| crystal | case | functional | remark | result |
|---|---|---|---|---|
| polar orthorhombic (Pca21) Hf0.5Zr0.5O2 with Sn on 6.25% of the cation sites | (001) film at -2% biaxial strain, one quasi-random Hf15Zr15Sn2O64 cell | HSE06 on r2SCAN+rVV10 geometries | not checked against measurements | calculated band gap (counting any defect levels) 5.54 eV |
| N-doped tetragonal (P42/nmc) ZrO₂ with N on 3.12% of anion sites and charge-compensating O vacancies on 1.56% of O sites | epitaxially constrained to the polar phase's 0% biaxially strained (001) plane, in its own most stable orientation, Zr₃₂O₆₁N₂ cell | HSE06 on r2SCAN+rVV10 geometries | not checked against measurements | calculated band gap (counting any defect levels) 4.91 eV |
| zb-AlN:Zn,Hf with Zn on 12.5% and Hf on 12.5% of cation sites | no applied stress, one SQS realization with cell contents Al₃₆Zn₆Hf₆N₄₈ | r2SCAN+rVV10 | the same calculation in HSE06 missed its lab check | calculated band gap (counting any defect levels) 2.41 eV |
| Ge-Ti co-doped m-Hf₀.₅Zr₀.₅O₂ (P21/c), 3.12 cat% Ge and 3.12 cat% Ti | no applied stress, one SQS realization with cell contents Hf₁₅Zr₁₅GeTiO₆₄ | HSE06 | not checked against measurements | calculated band gap (counting any defect levels) 4.82 eV |
| wurtzite Al0.75Sc0.25N with Y on 16.7% of the cation sites | (0001) film at +3% biaxial strain, one quasi-random Al28Sc12Y8N48 cell | HSE06 on r2SCAN+rVV10 geometries | this method missed its lab check | calculated band gap (counting any defect levels) 3.64 eV |
| boron-doped wurtzite AlN (2.08% of cation sites) | no applied stress, one SQS realization with cell contents Al₄₇BN₄₈ | HSE06 on r2SCAN+rVV10 geometries | this method missed its lab check | calculated band gap (counting any defect levels) 5.64 eV |
| anatase TiO₂/HfO₂ (100) superlattice | P21/m symmetry, alternating blocks of 1 and 1 cation planes, mechanically free | DD-PBE0 on r2SCAN+rVV10 geometries | not checked against measurements | calculated band gap 4.32 eV |
| brookite TiO2 with 1 Al for Ti and 1 Cl for O in 8 formula units | minimum-energy configuration among those examined, symmetry P1, at zero applied stress | HSE06 on r2SCAN+rVV10 geometries | not checked against measurements; the brookite cell's phonons weren't tested | calculated band gap 3.84 eV |